crystal	symmetry	case	functional	remark	result
AlSnGe2	Pmm2, #25	-	DFT (r2SCAN)	-	electronic density of states near the Fermi level (within about 0.2 eV) 0.364 states/eV per atom; average Fermi velocity 10.03 10⁵ m/s
Au2P	Fd-3m, #227	-	revTPSS	-	electronic density of states near the Fermi level (within about 0.2 eV) 0.265 states/eV per atom
CuAl	P3m1	-	DFT (LDA)	-	electronic density of states near the Fermi level (within about 0.2 eV) 0.311 states/eV per atom; average Fermi velocity 7.410 10⁵ m/s
CoBr2	-	two-dimensional crystal, +0.8% uniaxial strain along a shortest lattice vector	optB88-vdW	-	electronic density of states near the Fermi level (within about 0.2 eV) 0.824 states/eV per atom; spin polarization P close to the Fermi level -54.29 %; maximum site-projected spin moment 2.379 μB
Sn6PAs3	R-3m	at 0.5 GPa	DFT (LDA)	doubtful	electronic density of states near the Fermi level (within about 0.2 eV) 0.282 states/eV per atom
Ir6ZrHfB	P4mm, #99	-	DFT (PBE)	-	electronic density of states near the Fermi level (within about 0.2 eV) 0.400 states/eV per atom
Al6TaTi	Cmmm, #65	-	AM05	-	electronic density of states near the Fermi level (within about 0.2 eV) 0.290 states/eV per atom
Ti3W3Sb2	R32	-	DFT (LDA)	-	electronic density of states near the Fermi level (within about 0.2 eV) 0.482 states/eV per atom
W2MoN3	I4/mmm, #139	-	DFT (LDA)	-	electronic density of states near the Fermi level (within about 0.2 eV) 0.306 states/eV per atom
MoRu2Nb	P4mm, #99	-	PW91	-	electronic density of states near the Fermi level (within about 0.2 eV) 1.135 states/eV per atom; average Fermi velocity 2.876 10⁵ m/s
NiCoFe6	Amm2, #38	-	DFT (r2SCAN)	-	electronic density of states near the Fermi level (within about 0.2 eV) 0.599 states/eV per atom; spin polarization P close to the Fermi level -58.93 %; maximum site-projected spin moment 2.777 μB
NbTaP2	P-6m2, #187	+2.25% biaxial strain in the (0001) plane, other dimensions held	revPBE	doubtful	electronic density of states near the Fermi level (within about 0.2 eV) 0.195 states/eV per atom
Co7Cu	P4/mmm, #123	-	DFT (LDA)	-	electronic density of states near the Fermi level (within about 0.2 eV) 1.173 states/eV per atom; spin polarization P close to the Fermi level -71.13 %; maximum site-projected spin moment 1.649 μB
Sn2CuPdNi4	R-3m, #166	-	DFT (r2SCAN)	-	electronic density of states near the Fermi level (within about 0.2 eV) 0.574 states/eV per atom
Pb2Sn2CGe3	R3m, #160	-	DFT (r2SCAN)	-	electronic density of states near the Fermi level (within about 0.2 eV) 0.146 states/eV per atom
SnSi4C3Ge2	P3m1, #156	at 2.5 GPa	DFT (PBEsol)	-	electronic density of states near the Fermi level (within about 0.2 eV) 0.149 states/eV per atom
Zr3CN	R3c, #161	+2% biaxial strain in the (10-10) plane	DFT (r2SCAN)	-	electronic density of states near the Fermi level (within about 0.2 eV) 0.695 states/eV per atom
MgRuP2	R3m	at 2 GPa	DFT (r2SCAN)	-	electronic density of states near the Fermi level (within about 0.2 eV) 0.819 states/eV per atom; average Fermi velocity 3.522 10⁵ m/s
Cs2InBiCl6	P4/mmm	+4.5% shear strain between [110] and [001]	DFT (LDA)	doubtful	electronic density of states near the Fermi level (within about 0.2 eV) 0.161 states/eV per atom
Cu2YBaO5	P4/mmm, #123	-	DFT (PBEsol)	-	electronic density of states near the Fermi level (within about 0.2 eV) 0.479 states/eV per atom
L12 PdFe3	Pm-3m, #221	at 3 GPa	PW91	-	electronic density of states near the Fermi level (within about 0.2 eV) 1.100 states/eV per atom; average Fermi velocity 2.853 10⁵ m/s; spin polarization P close to the Fermi level -74.73 %; maximum site-projected spin moment 2.732 μB
Cr3Mo3Ge2	R32, #155	-	DFT (PBEsol)	-	electronic density of states near the Fermi level (within about 0.2 eV) 0.684 states/eV per atom
BiSbS3	Immm, #71	-	DFT (LDA)	doubtful: it relaxed to a cell whose proportions differ from the given one's by over 8%	electronic density of states near the Fermi level (within about 0.2 eV) 0.376 states/eV per atom
SbGaP2	P-4m2	-	revPBE	-	electronic density of states near the Fermi level (within about 0.2 eV) 0.406 states/eV per atom; average Fermi velocity 4.855 10⁵ m/s
NaAsTe2	P4/mbm, #127	at 3 GPa	SCAN	-	electronic density of states near the Fermi level (within about 0.2 eV) 0.541 states/eV per atom
YZn5	P6/mmm	on the lattice of YNi5	DFT (r2SCAN)	-	electronic density of states near the Fermi level (within about 0.2 eV) 0.260 states/eV per atom
CrPF	P-6m2, #187	on the lattice of WPF	PBE+U	-	electronic density of states near the Fermi level (within about 0.2 eV) 0.579 states/eV per atom; spin polarization P close to the Fermi level 58.94 %; maximum site-projected spin moment 3.629 μB
D019 SnNi3	-	-	PW91	doubtful	electronic density of states near the Fermi level (within about 0.2 eV) 0.564 states/eV per atom
AlB3N2P2	P3m1, #156	at 0.5 GPa	PBE+D3(BJ)	-	electronic density of states near the Fermi level (within about 0.2 eV) 0.157 states/eV per atom
VZr2CN2	P3m1, #156	-	r2SCAN+rVV10	-	electronic density of states near the Fermi level (within about 0.2 eV) 0.395 states/eV per atom
NbWS2Te2	P-6m2, #187	-	PBE+D3(BJ)	-	electronic density of states near the Fermi level (within about 0.2 eV) 0.667 states/eV per atom
HfMoN2	P-6m2	+1.6% uniaxial strain along [1-100]	DFT (LDA)	-	electronic density of states near the Fermi level (within about 0.2 eV) 0.443 states/eV per atom